DFT results

With PBEsol+DMFT, we obtain for Co4N in Pm-3m (+0.8% biaxial strain in the (001) plane) a maximum long-time d-shell magnetic moment in the paramagnetic phase of 1.756 μB and a largest unscreened (instantaneous) d-shell local moment of 1.932 μB.